clean In0.5Ga0.5As(110) surface, surface Ga atom (bonded to 3 As, and to N of the adsorbate; 0.6 Å below the adsorbate-free surface's top heavy atom) beside intact adsorbed aniline, θ = 0.69 nm⁻² by r2SCAN ΔSCF on r2SCAN+rVV10 geometries (remark: its lab check passed, but had no case like this; the alloy is an ordered stand-in; its calibration, in a metal, may not carry over) → EB(Ga 2p3/2) (adsorbate-free surface E_vac = 0, calibrated to one experimental line) 1121.87 eV
GaN(10-10) surface with every topmost Ga capped by one NH2 and every topmost N by one H, surface Ga atom (bonded to 3 N, and to C of the adsorbate; 1.7 Å below the adsorbate-free surface's top heavy atom) beside reacted CO (turned into CH2NO (with NH2 from the slab, on Ga)), θ = 1.01 nm⁻² by HSE06 ΔSCF on r2SCAN+rVV10 geometries (remark: its lab check passed, but had no case like this; its calibration, in a metal, may not carry over; other products may be lower) → EB(Ga 2p3/2) (adsorbate-free surface E_vac = 0, calibrated to one experimental line) 1121.21 eV
bare GaAs(110), surface Ga atom (bonded to 3 As, and to C of the adsorbate; 0.3 Å below the adsorbate-free surface's top heavy atom) beside intact adsorbed Pt(MeCp)Me3, coverage 0.74 per nm² by PBEsol ΔSCF on r2SCAN+rVV10 geometries (remark: its lab check passed, but had no case like this; partly dissociated, with a bond stretched by over 18%; its calibration, in a metal, may not carry over) → EB(Ga 2p3/2) (adsorbate-free surface E_vac = 0, calibrated to one experimental line) 1121.42 eV
OH-terminated amorphous InGaZnO4 (6.9 OH nm⁻²), surface Ga atom (bonded to 4 O, and to O of the adsorbate; 2.3 Å below the adsorbate-free surface's top heavy atom) beside the adsorbed product of the step O-SnMe(NMe2)2* + H2O → O-SnMe(NMe2)(OH)* + HNMe2 (earlier: SnMe(NMe2)3 binds at O-H and loses NMe2 as HNMe2), θ = 0.86 nm⁻² by r2SCAN ΔSCF on r2SCAN+rVV10 geometries (remark: its lab check passed, but had no case like this; one small patch, and a learned potential made the glass; the surface is metastable, as it has a lower form; its calibration, in a metal, may not carry over; the product may have lower forms) → EB(Ga 2p3/2) (adsorbate-free surface E_vac = 0, calibrated to one experimental line) 1122.23 eV
bare β-Ga2O3(010), surface Ga atom (bonded to H and 3 O; 0.2 Å below the adsorbate-free surface's top heavy atom) beside reacted B2H6 (split into B2H5 (on O) and H (on Ga)), coverage 0.73 per nm² by r2SCAN ΔSCF on r2SCAN+rVV10 geometries (remark: its lab check passed, but had no case like this; the surface is metastable, as it has a lower form; its calibration, in a metal, may not carry over; other products may be lower) → EB(Ga 2p3/2) (adsorbate-free surface E_vac = 0, calibrated to one experimental line) 1122.71 eV